4H-carborundum [#186], Sn$_{\mathrm{Si}}$ defect, 4H, hexagonal silicon site, neutral charge state; PBEsol (partly with r2SCAN force constants) + T-matrix (remark: not checked against measurements; from a small supercell, whose images affect the defect strongly); phonon frequency at the scattering resonance 4.5 THz
cubic diamond (carbon), F$_{\mathrm{C}}$ defect, -1 charge state with 2 unpaired e⁻; r2SCAN + T-matrix (remark: not checked against measurements; leaves out scattering by the defect's spin or reorientation); phonon frequency at the scattering resonance 7.0 THz